Computed values

initially clean Mo(110) surface with H at a coverage of 21.5 × 10¹⁴ cm⁻², recoil ejection of Mo from the surface, outward kick perpendicular to the surface on the Mo atom (10 Mo-Mo plus 4 Mo-H surface bonds, 1.17 Å below the top atom), 0.84 nm² supercell at 0 K by r2SCAN -> mean molybdenum-molybdenum bond length to the surface before the kick 2.93 Å, ⟨d(Mo-H)⟩ to the surface before the kick 1.90 Å, pre-recoil Bader charge Q$_{B}$ of the Mo that receives the kick 0.52 e, avg. Bader charge (bonded H neighbors, pre-kick) -0.30 e, avg. Bader charge (bonded Mo neighbors, pre-kick) 0.27 e